Simulation summary

1. (101) surface of α-cristobalite SiO2 with 4.9 Q³ silanols/nm², loss peak (mostly the O-H stretch of weakly hydrogen-bonded OH bonded to Si; the lower in wavenumber of 2 such) in the infrared difference spectrum (after less before, reacting groups only, field normal to the surface, 20 cm-1 line width) of the step O-H* + HfI4 → O-HfI3* + HI, 1.6 nm² cell: r²SCAN+rVV10 (remark: such values missed their lab check in r2SCAN+rVV10; the product may have lower forms) harmonic wavenumber 3692 cm-1
2. hydroxylated m-HfO2(-111) (2.3 terminal OH and 2.3 μ-OH per nm²), band of the bend of OH bonded to two Hf (the 3rd highest in wavenumber of 4 such; one mode per cell) at the reacting site after the step O-H* + O-Hf(OH)3* → (O)2Hf(OH)2* + H2O (earlier: HfCl4 binds at O-H and loses Cl as HCl, then H2O replaces the grafted group's Cl with OH, releasing HCl (three times)), 1.3 nm² cell: r²SCAN+rVV10 (remark: such values missed their lab check in r2SCAN+rVV10; the product may have lower forms) harmonic wavenumber 789 cm-1
3. bare Rh(111), band of the bend of CH bonded to two C and Co (the 5th highest in wavenumber of 6 such; 2 modes per cell) at the reacting site after the step CoCp(CO)2 → Co(C5H5)(CO)* + CO*, 1.0 nm² cell: r²SCAN+rVV10 (remark: such values missed their lab check in r2SCAN+rVV10; the product may have lower forms) harmonic wavenumber (intensity-weighted mean) 929 cm-1, harmonic wavenumber with D in place of H 752 cm-1
4. Si(100)-(2×1):H with one H bonded to each Si of every dimer, band of the bend of BH bonded to B and Si (mixed with the torsion of BH2 bonded to B; wag of BH2 bonded to B; the lower in wavenumber of 2 such; one mode per cell) at the reacting site after the step Si-H* + B2H6 → Si-B2H5* + H2, 1.2 nm² cell: DFT-PBEsol (remark: the product may have lower forms) harmonic wavenumber 824 cm-1
5. zinc-blende InP (space group F-43m), Si on In's site next to a vacancy of In, charge -1, C1 symmetry, local vibrational mode: the highest of 7, mainly a stretch of P-Si: DFT-r2SCAN (remark: a nearby empty level may soften the modes too much) harmonic wavenumber 444 cm-1, harmonic wavenumber (64-site cell, one k-point) 446 cm-1, harmonic wavenumber (³⁰Si in place of ²⁸Si at the defect's Si) 434 cm-1
6. rhombohedral perovskite LaAlO3, H interstitial (H_i), charge -1, Ci symmetry, local vibrational mode: the 3rd highest of 3: RPBE at r²SCAN's lattice harmonic wavenumber (80-site cell, one k-point) 1071 cm-1
7. amorphous InGaZnO4 surface with 6.9 OH groups per nm², band of the twist of CH2 bonded to C and O (3 modes per cell) at the reacting site after the step O-H* + Si(OEt)4 → O-Si(OEt)3* + EtOH, 1.2 nm² cell: r²SCAN+rVV10 (remark: such values missed their lab check in r2SCAN+rVV10; one small patch, and a learned potential made the glass; the product may have lower forms) harmonic wavenumber (intensity-weighted mean) 1315 cm-1
8. Ru(0001), with a quarter layer of O in hcp hollows (2×2), band of the Hf-N stretch of N bonded to two C and Hf (mixed with the torsion of CH3 bonded to N; the lower in wavenumber of 2 such; one mode per cell) at the reacting site after the step Hf(NMe2)4 → Hf(NMe2)3* + NMe2*, 1.0 nm² cell: DFT-PBEsol (remark: such values missed their lab check in r2SCAN+rVV10; the product may have lower forms) harmonic wavenumber 312 cm-1
9. clean Mo(110), band of the antisymmetric deformation of CH3 bonded to three Mo (the higher in wavenumber of 2 such; one mode per cell) at the reacting site before the step Me* → CH2* + H* (earlier: Me is adsorbed alone), 1.1 nm² cell: rev-vdW-DF2 (remark: such values missed their lab check in r2SCAN+rVV10) harmonic wavenumber 1300 cm-1
10. wurtzite AlN (space group P63mc), Ti on Al's site next to interstitial H, charge -1, Cs symmetry, local vibrational mode: the 3rd highest of 3: RPBE at r²SCAN's lattice harmonic wavenumber 1204 cm-1
11. β-Si3N4(0001) with 6.0 NH2 and 6.0 NH per nm², band of the Si-N stretch of NH bonded to Hf and Si (mixed with the rock of NH2 bonded to Si; one mode per cell) at the reacting site after the step N-H* + HfCp(NMe2)3 → N-Hf(C5H5)(NMe2)2* + HNMe2, 1.5 nm² cell: r²SCAN+rVV10 (remark: such values missed their lab check in r2SCAN+rVV10; the product may have lower forms) harmonic wavenumber 894 cm-1
12. molybdenite (MoS2) (space group #194), F–O complex (F_S–O_S), 2H polytype, at the measured lattice, charge 0, Cs symmetry, local vibrational mode: the 3rd highest of 4: DFT-HSE06 harmonic wavenumber 509 cm-1
13. clean Ir(111), band of the antisymmetric deformation of CH3 bonded to O (2 modes per cell) at the reacting site before the step OMe* + H* → MeOH (earlier: MeOH dissociates at a bond to H), 1.0 nm² cell: DFT-PBEsol (remark: such values missed their lab check in r2SCAN+rVV10) harmonic wavenumber (intensity-weighted mean) 1270 cm-1
14. amorphous Al2O3 surface with 7.2 OH groups per nm², band of the O-H stretch of OH bonded to Al (the higher in wavenumber of 2 such; one mode per cell) at the reacting site before the step O-H* + HfCl4 → O-HfCl3* + HCl, 1.1 nm² cell: r²SCAN+rVV10 (remark: such values missed their lab check in r2SCAN+rVV10; one small patch, and a learned potential made the glass; other bonds also changed, which the equation doesn't show) harmonic wavenumber 3892 cm-1, anharmonic wavenumber (Morse estimate) 3707 cm-1, harmonic wavenumber with D in place of H 2835 cm-1